Simulation summary

| compound | symmetry | system | functional | remark | result |
|---|---|---|---|---|---|
| Ir(111) surface carrying 5.2 adsorbed fluorine atoms per nm², with no termination before adsorption | - | 0.76 nm² slab cell | RPBE//r²SCAN+rVV10 | r2SCAN+rVV10 missed its lab check on level shifts | work function 6.75 eV; change in work function from the unmodified surface 1.39 eV |
| an adlayer of CHC on Al-terminated Al3Ti(110) | - | 1.4 nm² cell | rev-vdW-DF2 | the surface itself rearranges; may be far too high, as forms that rebuild the surface were set aside | work function (8.6 per nm²) 3.11 eV; mean Bader charge per adsorbate (8.6 per nm²) -2.46 e; work function (11.4 per nm²) 3.58 eV; mean Bader charge per adsorbate (11.4 per nm²) -2.14 e |
| rhodium aluminide (RhAl) | Pm-3m, cubic | freestanding (110) thin film (t = 0.84 nm), 4-layer slab | RPBE on rescaled r²SCAN geometries | this method missed its lab check on elements' work functions | work function 4.70 eV |
| pseudomorphic iron on a bare TiN (111) surface terminated by titanium | - | 1-ML overlayer | r²SCAN+rVV10 | the slab's magnetism may be an artefact | work function 3.97 eV; shortest distance from the first layer to substrate Ti 2.56 Å; Bader charge per atom of the first layer -0.49 e; magnitude of the top layer's Hirshfeld spin moment per atom 2.99 μB; top layer's d-band centre relative to the Fermi level -1.22 eV |